Computed values

Formula, Case, Functional, Remark, Minimum Mo–O bond length [Å], Longest Mo-O bond distance [Å], Mo-Mo bond length (min) [Å], d_max(Mo–Mo) [Å], Distance from surface Mo to the bonded S atom of the adsorbate [Å]
Mo(110)-(2×1) with 0.5 ML of O in threefold hollow sites, "surface Mo atom (bonded to 2 O and 10 Mo, and to S of the adsorbate; 1.1 Å below the adsorbate-free surface's top heavy atom) beside reacted MeSH (split into CH3S (on Mo) and H (on Mo)), surface concentration Γ = 0.89 nm⁻²", r²SCAN+rVV10, other products may be lower, 2.06, 2.08, 2.68, 3.19, 2.46